We ran transition-state theory on ωB97M(2)//PBE0-D3(BJ) on the gas-phase reaction Te(NEtMe)2 + H2O → Te(NEtMe)(OH) + HNEtMe (remark: not checked against measurements; the barrier from the reactants' complex may be much higher) and found that its log10 of the pseudo-first-order rate constant in s⁻¹ at 100 Pa of co-reactant and 200 °C is -1.8, its log10 of the pseudo-first-order rate constant in s⁻¹ at 100 Pa of co-reactant and 300 °C is -1.1 and its log10 of the pseudo-first-order rate constant in s⁻¹ at 100 Pa of co-reactant and 400 °C is -0.6.

We ran transition-state theory on r²SCAN-D4//PBE0-D3(BJ) on the gas-phase reaction Ge(iPr-amd)2 + H2O → Ge(OH)(iPr-amd) + HiPr-amd (iPr-amd: N,N'-diisopropylacetamidinato) (remark: not checked against measurements; the reactants first form a complex; the barrier from the reactants' complex may be much higher) and found that its log10 of the pseudo-first-order rate constant in s⁻¹ at 100 Pa of co-reactant and 200 °C is 3.3, its log10 of the pseudo-first-order rate constant in s⁻¹ at 100 Pa of co-reactant and 300 °C is 3.1 and its log10 of the pseudo-first-order rate constant in s⁻¹ at 100 Pa of co-reactant and 400 °C is 3.0.

We ran transition-state theory on ωB97M(2)//PBE0-D3(BJ) on the gas-phase reaction AsH3 + HF → AsH2F + H2 (remark: not checked against measurements; the barrier from the reactants' complex may be much higher) and found that its log10 of the pseudo-first-order rate constant in s⁻¹ at 100 Pa of co-reactant and 200 °C is -21.5, its log10 of the pseudo-first-order rate constant in s⁻¹ at 100 Pa of co-reactant and 300 °C is -17.0 and its log10 of the pseudo-first-order rate constant in s⁻¹ at 100 Pa of co-reactant and 400 °C is -13.9.

We ran transition-state theory on ωB97M-V//PBE0-D3(BJ) on the gas-phase reaction PdCp(allyl) + HF → Pd(allyl)F + CpH (remark: not checked against measurements; the saddle lies below the separated products; the barrier from the reactants' complex may be much higher) and found that its log10 of the pseudo-first-order rate constant in s⁻¹ at 100 Pa of co-reactant and 200 °C is -2.4, its log10 of the pseudo-first-order rate constant in s⁻¹ at 100 Pa of co-reactant and 300 °C is -1.0 and its log10 of the pseudo-first-order rate constant in s⁻¹ at 100 Pa of co-reactant and 400 °C is -0.4.

When the gas-phase reaction Co(acac)3 + H2O → Co(OH)(acac)2 + Hacac (acac: acetylacetonato) is calculated with transition-state theory on r²SCAN-D4//ωB97M-V (remark: not checked against measurements; the saddle lies below the separated products; a ground state's spin is unsure; the products need a change of spin; the barrier from the reactants' complex may be much higher), the log10 of the pseudo-first-order rate constant in s⁻¹ at 100 Pa of co-reactant and 200 °C is -9.8, the log10 of the pseudo-first-order rate constant in s⁻¹ at 100 Pa of co-reactant and 300 °C is -7.6 and the log10 of the pseudo-first-order rate constant in s⁻¹ at 100 Pa of co-reactant and 400 °C is -6.0.

We ran transition-state theory on CCSD(T)//PBE0-D3(BJ) on the gas-phase reaction SiH2Br2 + H2O → SiH2Br(OH) + HBr (remark: not checked against measurements; the barrier from the reactants' complex may be much higher) and found that its log10 of the pseudo-first-order rate constant in s⁻¹ at 100 Pa of co-reactant and 200 °C is -3.6, its log10 of the pseudo-first-order rate constant in s⁻¹ at 100 Pa of co-reactant and 300 °C is -2.5 and its log10 of the pseudo-first-order rate constant in s⁻¹ at 100 Pa of co-reactant and 400 °C is -1.7.

We ran transition-state theory on CCSD(T)//PBE0-D3(BJ) on the gas-phase reaction SiMeCl3 + HF → SiMeFCl2 + HCl (remark: not checked against measurements; the barrier from the reactants' complex may be much higher) and found that its log10 of the pseudo-first-order rate constant in s⁻¹ at 100 Pa of co-reactant and 200 °C is -11.2, its log10 of the pseudo-first-order rate constant in s⁻¹ at 100 Pa of co-reactant and 300 °C is -8.8 and its log10 of the pseudo-first-order rate constant in s⁻¹ at 100 Pa of co-reactant and 400 °C is -7.0.

When the gas-phase reaction Ga(dmap) + H2O → Ga(OH) + Hdmap (dmap: 1-dimethylamino-2-propoxo) is calculated with transition-state theory on PBE0-D3(BJ) (remark: not checked against measurements; the saddle lies below the separated products; the reactants first form a complex; the barrier from the reactants' complex may be much higher), the log10 of the pseudo-first-order rate constant in s⁻¹ at 100 Pa of co-reactant and 200 °C is 3.7, the log10 of the pseudo-first-order rate constant in s⁻¹ at 100 Pa of co-reactant and 300 °C is 3.4 and the log10 of the pseudo-first-order rate constant in s⁻¹ at 100 Pa of co-reactant and 400 °C is 3.2.